Simulation summary

At the r2SCAN+rVV10 level, silver indium gallium selenide (Ag3In2GaSe6) (C2, monoclinic) shows a bandgap pressure coefficient αP of 30.5 meV/GPa, a calculated slope of Eg versus the natural logarithm of volume of -1.70 eV, a calculated derivative of the smallest direct gap with respect to ln V of -1.70 eV and an incompressibility K of 55.8 GPa.
At the r2SCAN level, lanthanum zinc sulfide (La2ZnS4) (P2_1/m, monoclinic) shows a bandgap pressure coefficient αP of -103 meV/GPa, a calculated slope of Eg versus the natural logarithm of volume of 5.25 eV, a calculated derivative of the smallest direct gap with respect to ln V of 6.08 eV and an incompressibility K of 51.0 GPa.
At the r2SCAN+U+rVV10 level, cesium chromium iodide (Cs3Cr2I9) (P6_3/mmc, hexagonal) shows a bandgap pressure coefficient αP of -82.2 meV/GPa, a calculated slope of Eg versus the natural logarithm of volume of 1.13 eV, a calculated derivative of the smallest direct gap with respect to ln V of 0.98 eV, a d ln μ/d ln V of the magnetic moment μ of 0.14 and an incompressibility K of 13.7 GPa.
At the r2SCAN+U level, potassium vanadium oxide (K3V3O8) (P-3m1, trigonal) shows a bandgap pressure coefficient αP of -16.8 meV/GPa, a calculated slope of Eg versus the natural logarithm of volume of 0.98 eV, a calculated derivative of the smallest direct gap with respect to ln V of 0.94 eV, a d ln μ/d ln V of the magnetic moment μ of 0.08 and an incompressibility K of 58.3 GPa.